Calculated properties

RPBE gives an As dangling bond (backed by two Ga) near the interface of Al2O3 on As-terminated GaAs(001) (0.7 Å into the GaAs from interface 1, the upper As-terminated (001) face of GaAs against Al2O3, total charge 0, reaction: among the atoms of As• + H2O, a step that breaks O-H and forms As-H and Al-O) (remark: one path at one site in one model; a more direct path may be much lower; the reactants have a lower arrangement; not checked against measurements) an energy barrier from the initial state to the transition state of 0.38 eV.